First-principles data

## Sr4Zn8SnGeSi6 (I-42m), pressurized to 2.5 GPa
r²SCAN results
lattice parameter along the a axis: 6.055 Å
unit-cell edge length c: 20.95 Å
mass per unit volume: 5.332 g/cm3
mean distance to the closest neighbouring atom: 2.631 Å
shortest center-to-vertex distance in the Zn coordination polyhedron: 2.399 Å
distance from Zn to its farthest first-shell neighbor: 2.670 Å

## CoPO (P213)
r²SCAN results
cell volume per atom: 10 Å³ per atom

## Cu4MnSi2S7 (C2)
PBE0-1/3 results
calculated band gap: 4.0 eV

## MgGeAs2 (I-42d), -1.2% biaxial strain in the (100) plane
HSE results
CBM effective mass: 0.11 m_0